First-principles data

We ran r2SCAN+SOC on Cu3Au-type Pt$_3$V ([001] axis strained uniaxially by -1.5%) and found that its density of states N(E) averaged over approximately E$_F$ ± 0.2 eV is 0.938 states/eV per atom, its largest on-site spin moment is 1.678 Bohr magnetons and its max. abs. orbital moment on a single atom is 0.052 Bohr magnetons. Experiment gives unstrained Pt3V (phase not stated) an ordered moment of 1 μB (for V, 1.7 K, atomically ordered).